First-principles data

| Formula | System | Functional | Remark | Result |
|---|---|---|---|---|
| gaseous Ru(OH)⁻ | quintet, anion of: hydroxoruthenium | ωB97X-D3(BJ) | a ground state's spin is unsure | Hirshfeld charge on the Ru atom -0.56 e; Hirshfeld charge on the hydroxo ligand -0.44 e; Hirshfeld spin population on the Ru atom 3.80; Hirshfeld spin population on the hydroxo ligand 0.20 |
| gaseous RuEt(CO)2⁺ | singlet, cation of: dicarbonyl(ethyl)ruthenium | ωB97X-D3(BJ) | - | Hirshfeld charge on the Ru atom 0.56 e; Hirshfeld charge on the ethyl ligand 0.22 e; Hirshfeld charge on each carbonyl ligand 0.11 e |
| gaseous Ru(CO)4(NCMe)⁺ | doublet, cation of: (acetonitrile)tetracarbonylruthenium | ωB97X-D3(BJ) | - | Hirshfeld charge on the Ru atom 0.33 e; least positive Hirshfeld charge on one carbonyl ligand 0.08 e; most positive Hirshfeld charge on one carbonyl ligand 0.11 e; Hirshfeld charge on the acetonitrile ligand 0.28 e; Hirshfeld spin population on the Ru atom 0.67; lowest Hirshfeld spin population on one carbonyl ligand 0.06 |
| gaseous Ru(PhEt)(dmbd) | name: (2,3-dimethylbutadiene)(ethylbenzene)ruthenium | ωB97X-D3(BJ) | - | Hirshfeld charge on the Ru atom 0.32 e; Hirshfeld charge on the ethylbenzene ligand -0.02 e; Hirshfeld charge on the 2,3-dimethylbutadiene ligand -0.30 e |
| gaseous RuCpCl⁺ | doublet, cation of: chloro(cyclopentadienyl)ruthenium | ωB97X-D3(BJ) | - | Hirshfeld charge on the Ru atom 0.59 e; Hirshfeld charge on the cyclopentadienyl ligand 0.47 e; Hirshfeld charge on the Cl atom -0.07 e; Hirshfeld spin population on the Ru atom 0.83; Hirshfeld spin population on the cyclopentadienyl ligand 0.04; Hirshfeld spin population on the Cl atom 0.13 |
| gaseous Ru(CO)2(CNMe)⁻ | doublet, anion of: dicarbonyl(methyl isocyanide)ruthenium | ωB97X-D3(BJ) | - | Hirshfeld charge on the Ru atom 0.03 e; least positive Hirshfeld charge on one carbonyl ligand -0.36 e; most positive Hirshfeld charge on one carbonyl ligand -0.30 e; Hirshfeld charge on the methyl isocyanide ligand -0.37 e; Hirshfeld spin population on the Ru atom 0.62; lowest Hirshfeld spin population on one carbonyl ligand 0.12 |
| gaseous Ru(chd)(CO)⁺ | doublet, cation of: carbonyl(1,3-cyclohexadiene)ruthenium | ωB97X-D3(BJ) | - | Hirshfeld charge on the Ru atom 0.51 e; Hirshfeld charge on the 1,3-cyclohexadiene ligand 0.41 e; Hirshfeld charge on the carbonyl ligand 0.08 e; Hirshfeld spin population on the Ru atom 0.99; Hirshfeld spin population on the 1,3-cyclohexadiene ligand 0.01; Hirshfeld spin population on the carbonyl ligand 0.00 |
| gaseous Ru(CO)3(OH2) | name: aquatricarbonylruthenium | ωB97X-D3(BJ) | - | Hirshfeld charge on the Ru atom 0.15 e; least positive Hirshfeld charge on one carbonyl ligand -0.14 e; most positive Hirshfeld charge on one carbonyl ligand -0.10 e; Hirshfeld charge on the aqua ligand 0.22 e |
| gaseous RuH(PF3)2⁻ | singlet, anion of: hydridobis(trifluorophosphine)ruthenium | ωB97X-D3(BJ) | - | Hirshfeld charge on the Ru atom -0.07 e; Hirshfeld charge on the H atom -0.10 e; Hirshfeld charge on each trifluorophosphine ligand -0.41 e |
| gaseous Ru(dmbd)(CO) | name: carbonyl(2,3-dimethylbutadiene)ruthenium | ωB97X-D3(BJ) | - | Hirshfeld charge on the Ru atom 0.31 e; Hirshfeld charge on the 2,3-dimethylbutadiene ligand -0.16 e; Hirshfeld charge on the carbonyl ligand -0.15 e |
| gaseous RuClBr3⁺ | doublet, cation of: tribromochlororuthenium | ωB97X-D3(BJ) | - | Hirshfeld charge on the Ru atom 0.53 e; Hirshfeld charge on the Cl atom 0.05 e; Hirshfeld charge on each Br atom 0.14 e; Hirshfeld spin population on the Ru atom 0.59; Hirshfeld spin population on the Cl atom 0.09; Hirshfeld spin population on each Br atom 0.11 |
| gaseous Ru(CO)4(OH2)⁺ | doublet, cation of: aquatetracarbonylruthenium | ωB97X-D3(BJ) | - | Hirshfeld charge on the Ru atom 0.35 e; least positive Hirshfeld charge on one carbonyl ligand 0.07 e; most positive Hirshfeld charge on one carbonyl ligand 0.10 e; Hirshfeld charge on the aqua ligand 0.27 e; Hirshfeld spin population on the Ru atom 0.69; Hirshfeld spin population on each carbonyl ligand 0.07 |
| gaseous Ru(MeCp)(NH2) | name: amido(methylcyclopentadienyl)ruthenium | ωB97X-D3(BJ) | - | Hirshfeld charge on the Ru atom 0.33 e; Hirshfeld charge on the methylcyclopentadienyl ligand -0.12 e; Hirshfeld charge on the amido ligand -0.21 e |